At the DFT-LDA level, CaCd2As2 (space group P-3m1) shows a lowest q = 0 optical phonon frequency ν_opt (minus sign if imaginary) of 63.48 cm^-1.